Computed values

compound  case  theory  remark  result
carbon-doped polar orthorhombic ZrO2 (space group Pca2_1), C on 1.56% of anion sites, compensating V_O on 1.56% of O sites  zero external stress, Zr32CO62 periodic cell, one domain, index 1 for the long axis and 3 for the polar axis, pointing along P relative to fluorite  LDA  not checked against measurements  33 component of the piezoelectric stress tensor e -1.33 C/m2; 31 component of the piezoelectric stress tensor e -0.66 C/m2; 32 component of the piezoelectric stress tensor e -1.42 C/m2; 15 component of the piezoelectric stress tensor e -0.03 C/m2; 24 component of the piezoelectric stress tensor e 1.00 C/m2
o-ZrO2 (Pca2_1) anion-doped with Se on 3.12% of the anion sublattice  zero external stress, Zr32O62Se2 periodic cell, one domain, index 1 for the long axis and 3 for the polar axis, pointing along P relative to fluorite  r2SCAN+rVV10  not checked against measurements  33 component of the piezoelectric stress tensor e -1.87 C/m2; 31 component of the piezoelectric stress tensor e -1.44 C/m2; 32 component of the piezoelectric stress tensor e -2.40 C/m2; 15 component of the piezoelectric stress tensor e -0.24 C/m2; 24 component of the piezoelectric stress tensor e 0.60 C/m2
polar orthorhombic (Pca21) ZrO2 with Ca on 6.25% of the cation sites and compensating vacancies on 3.12% of the O sites  (001) film at +2% biaxial strain, one quasi-random Zr30Ca2O62 cell, single domain, axis 1 the long one and 3 along the polarization as counted from fluorite  r2SCAN+rVV10  not checked against measurements; the polar phase is strongly distorted; functionals disagree widely  33 component of the piezoelectric stress tensor e -1.85 C/m2
polar orthorhombic (Pca21) ZrO2 with La on 6.25% of the cation sites, Sc on 6.25% of the cation sites and compensating vacancies on 3.12% of the O sites  stress-free, one quasi-random Zr28La2Sc2O62 cell, single domain, axis 1 the long one and 3 along the polarization as counted from fluorite  PBEsol  not checked against measurements; a more distorted form of the stress-free polar phase is lower  33 component of the piezoelectric stress tensor e -1.28 C/m2; 31 component of the piezoelectric stress tensor e -0.86 C/m2; 32 component of the piezoelectric stress tensor e -1.50 C/m2; 15 component of the piezoelectric stress tensor e -0.08 C/m2; 24 component of the piezoelectric stress tensor e 0.68 C/m2